Simulation summary

- LaN2 (C2/c): GGA-PBEsol (remark: without LO-TO splitting) highest zone-center phonon frequency 1346 cm-1
- Cu3Au-type PtNi$_3$, (110) in-plane biaxial strain of +1%: MEAM (force field) (remark: without LO-TO splitting) highest zone-center phonon frequency 272 cm-1
- Ca3Fe2O5 (Immm): GGA-PBEsol (remark: doubtful; without LO-TO splitting) highest zone-center phonon frequency 680 cm-1
- YAgSSe (R$\bar{3}$m): MACE-MPA-0 (machine-learned potential) (remark: without LO-TO splitting) highest zone-center phonon frequency 273 cm-1
- NbPtSi2 (P4/nmm), on the lattice of NbNiSi2: GGA-PBEsol (remark: without LO-TO splitting) highest zone-center phonon frequency 419 cm-1
- BaSrCa$_2$Sb$_2$O (I4mm), (001) in-plane biaxial strain of -3.6%: SevenNet-0 (machine-learned potential) (remark: without LO-TO splitting) highest zone-center phonon frequency 246 cm-1
- hexagonal Al$_4$SiC$_4$: HSE (remark: without LO-TO splitting) highest zone-center phonon frequency 928 cm-1
- Sn2SSeTe2 (P3m1), under biaxial strain of -1% in the (0001) plane: r2SCAN+D3(BJ) (remark: without LO-TO splitting) highest zone-center phonon frequency 284 cm-1
- CsBaBr$_3$ (Pnma), at the lattice parameters of CsPbBr$_3$: PET-OMat-S (machine-learned potential) (remark: without LO-TO splitting) highest zone-center phonon frequency 156 cm-1
- Pb$_3$SnS$_4$ (R$\bar{3}$m), (0001) in-plane biaxial strain of +2.4%: SevenNet-0 (machine-learned potential) (remark: without LO-TO splitting) highest zone-center phonon frequency 227 cm-1
- In3Al2As2Sb3 (R3m): SevenNet-0+D3(BJ) (machine-learned potential) (remark: without LO-TO splitting) highest zone-center phonon frequency 309 cm-1
- Si$_3$C (C2/m): HSE (remark: without LO-TO splitting) highest zone-center phonon frequency 701 cm-1